Compound & Space group & Case & Functional & Remark & Isotropic hyperfine coupling constant of ¹⁷⁷Hf [MHz] & ¹⁷⁷Hf dipolar HFC A$_{dip}$ (A∥ = A$_{iso}$ + 2A_dip) [MHz] \\
\hline
monoclinic hafnium oxide & P2$_{1}$/c, no. 14 & silver dopant on a hafnium site, charge 0, spin 1/2, about C1 symmetry, nucleus: Hf with 7 O at 2.04 to 2.26 Å, 2.1 Å from the atom with the most spin & r²SCAN on HSE06 geometries & the isotropic part lacks core polarization & -20.0 & -0.76 \\